| crystal | case | functional | calculated band gap [eV] |
|---|---|---|---|
| anti-ThCr2Si2-type La2BiO2 | applied [001]–[100] shear of +3.38% | HSE06 | 0.00 |